Computed values

| Crystal | Space group | System | Functional | Remark | Result | lab value |
|---|---|---|---|---|---|---|
| low-density amorphous InGaZnO4 (5.24 g/cm³) | - | O atom (bonded to 1 Ga and 2 Zn; 2.98 Å from the defect) at an O vacancy holding one H (charge -1; as H on metal; the missing O was bonded to 2 In and 2 Zn; nearest metals In at 1.5 Å, In at 2.1 Å, Zn at 2.5 Å, Zn at 2.6 Å and Ga at 3.9 Å) | r2SCAN | such values missed their lab check; a learned potential made the glass; metals trap two of the electrons, and in HSE06 such forms are almost never as stable as charge +1 | quadrupole coupling C_Q of ¹⁷O 3.08 MHz; field-gradient asymmetry η 0.81 | - |
| gaseous IrI4 | - | name: iridium tetraiodide | PBE0-D3(BJ)//ωB97X-D3(BJ) | not checked against measurements; probably a little low, as the bonds to iodine come out too short | vertical electron affinity 3.23 eV | - |
| zinc-blende InP | F-43m | interstitial O, neutral | HSE06 (partly with r2SCAN force constants) + T-matrix and Boltzmann transport | the same calculation in r2SCAN missed its lab check; rough, as an atom is too loosely held to be harmonic | threshold defect concentration (lowering the lattice thermal conductivity at 300 K by 10%) 2.5e+18 cm⁻³; threshold defect concentration (lowering the lattice thermal conductivity at 300 K by 50%) 4.3e+19 cm⁻³ | - |
| silicon nitride | P63/m, #176 | beta-Si3N4 structure type, [10-10] compression test, cell otherwise relaxed | r2SCAN | - | distance between the Si-N neighbours that the load stretches most (at 10% compressive strain) 1.746 Å; distance between the Si-N neighbours that the load stretches most (at 12% compressive strain) 1.752 Å; distance between the Si-N neighbours that the load stretches most (at 13% compressive strain) 1.758 Å; distance between the Si-N neighbours that the load stretches most (at 14% compressive strain) 1.777 Å | - |
| V_OH defect (one H inside an O vacancy) in a-In-Ga-Zn-O with In:Ga:Zn = 2:3:1 | - | total charge +1, r(H–Ga)₁ = 1.61 Å, r(H–Ga)₂ = 1.87 Å, r(H···O) = 2.37 Å to the nearest O | r2SCAN | a learned potential made the glass; this method's wavenumbers just missed their lab check | highest harmonic wavenumber of H 1780 cm-1; Bader charge of H -0.47 e | - |
| AlHF2 surface species on an Al3Ti(110) slab with aluminum termination | - | - | detailed balance with unit sticking on rev-vdW-DF2 | this method missed its lab check on binding energies | log10 of the desorption rate constant in s⁻¹ (200 °C) -2.0; log10 of the desorption rate constant in s⁻¹ (300 °C) 1.3; log10 of the desorption rate constant in s⁻¹ (400 °C) 3.6 | - |
| W(100) without adsorbates | - | one impact of a neutral 25 eV He atom, incident along the normal, on a line that passes 0.35 Å from W 1.5 Å below the top and 1.87 Å from W 3.1 Å below the top, slab at 0 K, depths below the host's highest atom, negative above it | r2SCAN molecular dynamics | one trajectory, not a mean | depth of the projectile (at 11.1 fs) 0.58 Å; depth of the projectile (at 13.3 fs) 0.39 Å; depth of the projectile (at 18.5 fs) -0.61 Å; depth of the projectile (at 22.6 fs) -1.65 Å; depth of the projectile (at 26.5 fs) -2.70 Å; depth of the projectile (at 30.5 fs) -3.75 Å | - |
| diamond-cubic germanium | - | C at an interstitial site, spin magnetic moments of 0 and 1 μB in charge states 0 and -1, respectively | HSE06 + one-dimensional multiphonon theory | the spin is unsure; a lower electronic state was found; the carrier changes its orbital on the way; one vibration describes it poorly; other routes probably dominate; such values missed their lab check badly, and real capture can be far faster | direct multiphonon capture cross-section at 300 K (hole capture at charge -1) 2.2e-16 cm²; direct multiphonon capture cross-section at 150 K (hole capture at charge -1) 2.4e-18 cm²; direct multiphonon capture cross-section at 450 K (hole capture at charge -1) 8.2e-16 cm²; direct multiphonon capture coefficient at 300 K (hole capture at charge -1) 4.2e-09 cm³/s; activation energy of the capture cross-section near 300 K (hole capture at charge -1) 0.11 eV | - |
| gas-phase reaction Ta((CH3)3CN)(N(CH3)2)3 → Ta(N(CH3)2)3 + (CH3)3CN | - | - | a collision-limit estimate on r2SCAN-D4//PBE0-D3(BJ) with Lindemann falloff | not checked against measurements; a species has a lower, rearranged form; the products need a change of spin | log10 of an upper bound on the rate constant in s⁻¹ (300 °C, in 100 Pa of N2) -32.7 | - |
| cleavage of the CrBr2–O bond in gas-phase CrOBr2 | - | - | r2SCAN-D4//ωB97X-D3(BJ) | not checked against measurements | bond dissociation energy at 0 K 5.21 eV | - |
| Hf0.25Zr0.75O2 in the polar orthorhombic Pca2_1 phase | - | fully relaxed, single Zr24Hf8O64 SQS | r2SCAN+rVV10 | - | mean Bader charge of Hf 2.73 e; mean Bader charge of Zr 2.69 e; mean Bader charge of O -1.35 e | - |
| α-quartz silica | - | Fe at an interstitial site, charge +2, spin 2, about C1 symmetry, nucleus: Si with 4 O at 1.60 to 1.68 Å, 3.6 Å from the atom with the most spin | HSE06 | - | net spin on the atom (in its Voronoi cell) 0.002 electrons; net s spin on the atom (in its PAW sphere) 0.001 electrons; net p spin on the atom (in its PAW sphere) 0.001 electrons; net d spin on the atom (in its PAW sphere) 0.001 electrons | - |
| SiFI2* dissociation to SiI2* + F* over the hexagonal MoSi2(10-11) surface with Si termination | - | - | r2SCAN+rVV10//rev-vdW-DF2 | the same calculation in rev-vdW-DF2 missed its lab check; an adsorbate has partly split | activation barrier from the adsorbed reactant 0.77 eV | - |
| C dangling bond (backed by three Si, a C adatom over a second-layer C) near the interface of SiO2 on the polar faces of 4H-SiC | - | 0.4 Å into a-SiO2 from interface 1, SiO2/4H-SiC(0001) (Si face) | HSE06 | one site in one model; one charge is only metastable; this method missed its lab check | transition level above valence band of 4H-SiC (0/-1) 3.26 eV; transition level below conduction band of 4H-SiC (0/-1) -0.13 eV; transition level above valence band of amorphous SiO2 (0/-1) 5.47 eV; transition level below conduction band of amorphous SiO2 (0/-1) 2.01 eV | - |
| gas-phase dissociative ionization e⁻ + TiMeF3 → TiF3 + CH3⁺ + 2 e⁻ | - | - | CCSD(T)//ωB97X-D3(BJ) | not checked against measurements | thermochemical threshold energy at 0 K 12.32 eV | - |
| Al7InN8 | Cm, #8 | Ge substituting for Al, at the 4b lattice site of an ordered alloy, with 4 nitrogen neighbours averaging 1.89 Å from the site, atoms exchanged with the pure elemental phases | HSE06 | a lower state may be missing; not checked against measurements | formation energy with Fermi level in mid gap 2.50 eV; most stable charge with Fermi level in mid gap 1 e; formation energy with Fermi level at valence band top (charge +1) 0.23 eV | - |
| RhCl2(ads) → RhCl(ads) + Cl(ads) on the Rh(211) surface | - | - | rev-vdW-DF2 | this method missed its lab check | activation barrier from the adsorbed reactant 0.14 eV | - |
| zinc-blende GaP | F-43m | Cr on Ga's site | r2SCAN with HSE06 band edges | less sure for a partly filled d or f shell; a charge may not be stable; this method missed its lab check | transition level above valence band (-1/-2) 1.98 eV; transition level below conduction band (-1/-2) 0.28 eV | GaP (F-43m): defect level above the valence band 1.85 eV (for Cr, double acceptor (2-/-), substitutional on cation site), defect level below the conduction band 0.85 eV (for Cr, electron trap, n-type, tentatively Cr3+/Cr2+ acceptor, photocapacitance) |
| Be-doped anatase TiO2 with 1 Be substituting for Ti and 1 oxygen vacancy per 12 formula units | - | stress-free, lowest-energy arrangement identified | r2SCAN+rVV10 | this method missed its lab check; these methods wrongly put other TiO2 phases below rutile | energy relative to the rutile phase -10.3 meV per formula unit | - |
| Cl impurity in a Σ3 [1-10](112) symmetric tilt boundary of FCC Ir | - | taking the place of iridium atoms, 2.76 solute atoms per square nanometre | r2SCAN + Landauer transport | this method missed its lab check on pure metals' clean boundaries; may not be converged | specific resistance added to the clean boundary's 0.126 fΩ m²; specific resistance 0.700 fΩ m²; mean electron reflection probability 58.4 %; Landauer conductance per area 0.8330 ×10¹⁵ S/m² | - |
| CuCl(110) | - | ligand transfer Cl* + H(Me2amd) → Me2amd* + HCl (Me2amd = N,N'-dimethylacetamidinate), which hands Me2amd to a top Cu atom (originally bonded to 3 Cl), 1.60 nm² cell | rev-vdW-DF2//r2SCAN+rVV10 | r2SCAN+rVV10 missed its lab check on barriers; a higher saddle may lie on the way; the product has a lower form; the whole slab distorted, so it may not be the real surface | overall barrier (largest rise from any state to a later one, desorption included) 1.53 eV | - |
| TiCl4 adsorbed on graphite(0001) | - | molecularly adsorbed at 0.77 per nm² | RPA@PBEsol//r2SCAN+rVV10 | not checked against measurements | adsorption energy (negative if bound) -0.46 eV | - |
| Si substituting for Ni at the coincidence interface of Si-terminated NiSi2(111) with Ti-terminated TiN(111) | - | most stable site, one antisite atom per 0.88 nm², matched at 7:12 surface cells, rotated by 10.9°, TiN strained by -2.8% and -2.8% | r2SCAN | an idealized interface, with no sites tried inside the TiN | shortest Si-Si distance from the antisite atom 2.37 Å; shortest Si-Ti distance from the antisite atom 2.56 Å; Bader charge of the Si antisite atom -0.51 e; Hirshfeld magnetic moment of the Si antisite atom 0.00 μB; Voronoi volume of the Si antisite atom 14.8 Å³ | - |
| gas-phase reaction FeCpCl(CO)2 → FeCpCl(CO) + CO | - | - | ωB97M-V//PBE0-D3(BJ) | this method missed its lab check; unsure, as CCSD(T) disagrees; a ground state's spin is unsure | bond dissociation enthalpy at 298 K 80.2 kJ/mol; Gibbs energy of reaction at 298 K and 1 bar 27 kJ/mol; Gibbs energy of reaction at 500 K and 1 bar -9 kJ/mol; Gibbs energy of reaction at 700 K and 1 bar -45 kJ/mol | - |